DFT results

r2SCAN meta-GGA run on YB₄ (P4/mbm) finished: mean density of states in a window of roughly ±0.4 eV centred on E_F = 0.111 states/eV per atom